Computed values

Bi4O4I3Br (Pm, No. 6) by GGA-PBEsol → total (electronic + ionic) dielectric constant 28
copper(II) telluride (CuTe) (Fm-3m, No. 225), (110) surface, 5.7 Å thick by GGA-PBE (remark: doubtful: it includes the strain energy of another functional's geometry) → surface energy γ 0.5 J/m^2